gaseous NiMe2(cod) (name: (1,5-cyclooctadiene)dimethylnickel) was studied in ωB97M-V//ωB97X-D3(BJ), where its contribution of carbon 2p atomic orbitals to the molecular orbital holding the excess electron in the relaxed anion equals 66 %, its contribution of nickel 3d atomic orbitals to the molecular orbital holding the excess electron in the relaxed anion equals 19 %, its contribution of carbon 2s atomic orbitals to the molecular orbital holding the excess electron in the relaxed anion equals 6 %, its contribution of hydrogen 1s atomic orbitals to the molecular orbital holding the excess electron in the relaxed anion equals 5 % and its RMS radius of the excess-electron orbital in the relaxed anion equals 2.1 Å.